Calculated properties

HSE06 run on cubic C [Fd-3m], lead substitutional finished: nearest-neighbour distance d_NN of Pb (neighbour: C), charge +1 = 1.91 Å, off-center displacement of Pb (charge state +1) = 0.02 Å
PBEsol run on wurtzite GaN [P63mc], Ge_i migration, path: the lowest for long-range travel within one plane, charge +2 (remark: a rival form or path lies close; not checked against measurements) finished: lowest principal value of the elastic dipole difference, saddle point minus orientation-averaged ground state (positive = expansive) = -13.5 eV, middle eigenvalue of ΔP = P_saddle − ⟨P_ground state⟩, with ⟨ ⟩ the average over orientations (positive for lattice expansion) = 1.2 eV, highest principal value of the activation elastic dipole tensor (saddle point minus orientation-averaged ground state, positive for expansion) = 13.8 eV
r2SCAN run on amorphous In-Ga-O with In:Ga = 1:5, O atom (bonded to 3 Ga; 2.61 Å from the defect) at interstitial H (charge -1; as H on metal; nearest metals Ga at 1.5 Å, Ga at 2.5 Å, In at 2.5 Å, Ga at 3.0 Å and Ga at 3.2 Å) (remark: not checked against measurements; a learned potential made the glass; usually not the lowest form at this charge; includes a lasting rearrangement of the glass; without the cell's charged background, about 0.2 eV higher per unit of positive charge; with the core hole its sign may differ) finished: initial-state ΔBE(O 1s) vs. the O mean in the defect-free film = 0.24 eV, initial-state O 1s core-level shift (CLS) from the same atom's binding energy in the pristine structure = 0.22 eV
LAK on r²SCAN geometries run on InGaZnO4 (space group R3m) with 6.25% Ti substitution on the Zn sublattice (7.7×10²⁰ cm⁻³), crystalline, Ga and Zn in distinct layers, ordered neutral dopants, lattice constants fixed at pristine r2SCAN values, SOC neglected (remark: the same calculation in HSE06 missed its lab check) finished: ΔE_BM (pristine host, rigid-band model, equal electron density) = 1.409 eV, m*_e,opt of the undoped host in the RBA at matched carrier density = 0.497 m0, bare plasma frequency ω_p of the pristine host under rigid-band n-type doping to the same carrier density = 2.06 eV
r²SCAN+rVV10 run on one Nb atom on free-standing monolayer h-BN with an isolated B vacancy, rim-substituted by 3 O atoms, at its final position after adsorption (remark: this method missed its lab check) finished: d_⊥ from the sheet mid-plane = 2.15 Å
optB88-vdW//rev-vdW-DF2 run on SiH2Cl adsorbed on Si-terminated tetragonal MoSi2(112) precovered with 4.0 N(CH3)2 per nm², 1.24 nm² surface supercell (remark: the same calculation in rev-vdW-DF2 missed its lab check on clean surfaces) finished: E_form (ref. SiH4(g), HCl(g), H2(g)) = -1.32 eV
HSE06 ΔSCF on r²SCAN+rVV10 geometries run on α-cristobalite SiO2(101) with 4.9 Si-CH3 per nm², surface Si atom (bonded to 3 O, and to F of the adsorbate; 2.3 Å below the adsorbate-free surface's top heavy atom) beside reacted NF3 (split into CH3F2N (with CH3 from the slab, with no bond to the surface) and F (on Si)), coverage 0.61 per nm² (remark: its lab check passed, but had no case like this; other products may be lower) finished: Si 2p3/2 XPS binding energy referred to the vacuum level of the surface before adsorption and calibrated to a single measured peak = 108.14 eV, Si 2p3/2 core-level shift with respect to the substrate line = 0.68 eV
r²SCAN+rVV10 run on antipolar orthorhombic Pbca ZrO2 with a barium cation fraction of 3.12% and a compensating oxygen-vacancy concentration of 1.56% of O sites, lattice-matched to the polar phase's (111) plane under +1% biaxial strain, own minimum-energy orientation, cation disorder from a single Zr31BaO63 SQS (remark: not checked against measurements) finished: calculated energy gap (counting any defect levels) = 4.2 eV
HSE06 on r²SCAN geometries run on amorphous In-Ga-Zn oxide (In:Ga:Zn = 1:1:2), H on metal at an O vacancy holding two H (charge 0) (remark: such values missed their lab check, which had only other elements; a learned potential made the glass; some sites include a lasting rearrangement of the glass) finished: ²H quadrupole coupling e²qQ/h (C_Q), average magnitude over 10 sites = 0.069 MHz, lowest absolute value of C_Q(²H) across 10 sites = 0.052 MHz, maximum magnitude of the ²H quadrupolar coupling constant C_Q over 10 sites = 0.089 MHz, variability (1 SD) in the magnitude of the ²H QCC (C_Q) across 10 sites = 0.012 MHz
optB88-vdW//r²SCAN+rVV10 run on amorphous Ta2O5 with 4.7 OH per nm², reaction [C2H3O2]* + MoCl5 → Cl* + [C2H3O2]MoCl4* at a full inhibitor layer of acetic acid (bound by AcOH + OH* → C2H3O2* + H2O; 3.9 per nm²), 1.27 nm² cell (remark: not checked against measurements; from a constrained structure, not a true saddle; one patch of a glass that a learned potential made; the slab has a lower form) finished: transition-state energy relative to the separated reactants = -0.95 eV, activation energy E_a referenced to the adsorbed state = 0.56 eV
PBEsol on rescaled r²SCAN geometries run on TiAl [P4/mmm], free-standing 0.95 nm diameter [001] nanowire, indices of the four-atom cell, 18 atoms per repeat, as Al9Ti9 (remark: this method missed its lab check on elements' work functions) finished: electron work function = 3.80 eV
HSE06 (partly with r²SCAN force constants) + T-matrix and Boltzmann transport run on rutile GeO2 [P42/mnm], germanium-site tin, neutral defect, directionally averaged (remark: the same calculation in r2SCAN missed its lab check) finished: phonon thermal conductivity at room temperature and a defect density of 1 × 10¹⁷ cm⁻³ = 52.5 W/mK, lattice thermal conductivity (LTC) with 1 × 10^18 defects/cm^3 at room temperature = 52.4 W/mK, κ_L at room temperature with 1 × 10¹⁹ defects/cm³ = 51.5 W/mK, lattice thermal conductivity (LTC) with 1 × 10^20 defects/cm^3 at room temperature = 45.8 W/mK, κ_L at room temperature with 1 × 10²¹ defects/cm³ = 29.0 W/mK
transition-state theory on optB88-vdW//r²SCAN+rVV10 (no better than guessing on published processes) run on bare Ru(0001) versus amorphous SiO2 with 4.1 OH per nm², initial uptake of bis(acetylacetonato)dicarbonylruthenium with no inhibitor, precursor at 10 Pa (remark: r2SCAN+rVV10 missed its lab check on sticking probabilities; first steps on ideal surfaces, not a film's selectivity; one patch of a glass that a learned potential made; the limits are for a further step that takes 1 s or no time; the slab has a lower form; this approach missed its lab check on selectivity; uptake on Ru(0001) may be too high; uptake on SiO2 is rough) finished: lower estimate of log10 of the relative uptake rate, Ru(0001) vs. SiO2, at T = 150 °C = 0.0, upper limit of log10(R_Ru(0001)/R_SiO2) for uptake at 150 °C = 7.6
ωB97X-D3(BJ) run on vapor-phase conversion of Nb(CH3)3Cl2 and SiH2Cl2 into Nb(CH3)2Cl3 and SiH2ClCH3 by exchange of ligands finished: entropy change of the reaction at 298 K and 1 bar = 2.1 J/(mol K), vibrational zero-point term in Δ_rH = 4.7 kJ/mol
r²SCAN with semicore states run on amorphous oxide with a metal composition of In:Ga:Zn = 1:1:4, O atom (bonded to 2 In and 1 Ga at 1.87 to 2.17 Å), quenched sample no. 1, free of defects (remark: such values missed their lab check; a learned potential made the glass) finished: ¹⁷O quadrupolar coupling constant C_Q = 3.84 MHz
B2GP-PLYP-D3(BJ)//ωB97X-D3(BJ) run on gas-phase reaction e + Rh(SiH3)(CO) → CO⁺ + Rh(SiH3) + 2e (remark: not checked against measurements) finished: thermochemical threshold E_th(0 K) = 16.60 eV
a mean-field microkinetic model on rev-vdW-DF2 (worse than guessing on published processes) run on Ti(CH3)Cl3/Al(CH3)2Cl/H2 thermal ALD of Al3Ti (dosed in that order) on Al-terminated Al3Ti(110), doses: 10 Pa for 2 s then 100 Pa for 10 s then 100 Pa for 10 s, with 5 s purges (remark: this model missed its lab check; the model has no sink for the precursor's carbon, so any that stays limits growth; saturation is unsure, as dense layers rebuild the surface; self-limited growth, with solid C favoured) finished: net areal density of Al atoms added per cycle at 400 °C = 2.5 atoms/nm², net areal density of Ti atoms added per cycle at 400 °C = 0.82 atoms/nm²
HSE06 run on monoclinic HfO2, iron at an interstitial site, charge +3, spin 3/2, about Ci symmetry, nucleus: O with 1 Fe at 1.84 Å and 3 Hf at 2.17 to 2.23 Å, 1.84 Å from the atom with the most spin, mean of 2 alike finished: ¹⁷O A-tensor eigenvalue of smallest magnitude = -2.41 MHz, intermediate-magnitude principal value of the ¹⁷O hyperfine tensor = 3.51 MHz, largest-magnitude principal value of the ¹⁷O hyperfine tensor = -6.68 MHz, core contribution to the ¹⁷O Fermi contact term = -0.03 MHz
PBEsol run on Ga-doped tetragonal (P42/nmc) Hf0.5Zr0.5O2 with Ga on 6.25% of cation sites and compensating vacancies on 1.56% of O sites, lattice-matched to the polar phase's (111) plane under +1% biaxial strain, own minimum-energy orientation, cation disorder from a single Hf15Zr15Ga2O63 SQS (remark: not checked against measurements; the tetragonal cell is distorted, and is tetragonal only on average) finished: calculated energy gap (counting any defect levels) = 4.1 eV
ωB97M-V//ωB97X-D3(BJ) run on pre-reaction complex of the gas-phase silylation CuCl + SiH2Cl2 → Cu(SiHCl2) + HCl, spin singlet (remark: not checked against measurements) finished: H_rel (298 K, separated reactants as zero) = -80.0 kJ/mol
PBEsol run on RP Ba2ZrO4, unstressed P42/ncm structure (remark: not checked against measurements; functionals give different space groups) finished: ω_min of the optical phonons at Γ (28-atom cell, nonanalytic term excluded) = 31 cm-1, highest optical phonon frequency at q = 0 (28-atom cell, no non-analytical correction) = 770 cm-1
ωB97X-D3(BJ) run on gaseous ZrOF⁺, singlet, cation of: fluorooxozirconium finished: distance between Zr and O = 1.682 Å, distance between Zr and F = 1.865 Å, θ(F–Zr–O) = 107 °
PBEsol (partly with r²SCAN force constants) + T-matrix and Boltzmann transport run on bixbyite In2O3 [Ia-3], K on In's site, S6-symmetric In site, charge -2, no free-carrier scattering, 1e20 defects/cm³ (remark: the same calculation in r2SCAN missed its lab check on dopants that give free carriers; the defect's scattering is probably a little low; rough, as an atom is too loosely held to be harmonic) finished: κ_ph at T = 200 K = 18.1 W/mK, κ_ph at T = 400 K = 8.40 W/mK, κ_ph at T = 600 K = 5.73 W/mK
RPBE-D3//r²SCAN+rVV10 run on Ru(EtCp)2 adsorbed on a free monolayer of WSe2, adsorbed as the whole molecule, 0.66 per square nanometre (remark: not checked against measurements) finished: adsorption energy (negative if bound) = -0.81 eV